Calculated properties

According to r2SCAN+rVV10, Os₂AgO₂Br₆ [Cm] has a real part of the relative permittivity at 633 nm of 3.9 and an imaginary part of the dielectric constant at a wavelength of 633 nm of 3.1. According to r²SCAN, Ba3Au2In9 [Immm] has a real part of the relative permittivity at 633 nm of -6.4 and an imaginary part of the dielectric constant at a wavelength of 633 nm of 25. At the r²SCAN level, famatinite (Cu₃SbS₄) shows a real part of the relative permittivity at 633 nm of 6.9 and an imaginary part of the dielectric constant at a wavelength of 633 nm of 5.7. At the r²SCAN level, Ga₃InMg₄ [P4/mmm] shows a real part of the relative permittivity at 633 nm of -21 and an imaginary part of the dielectric constant at a wavelength of 633 nm of 2.4.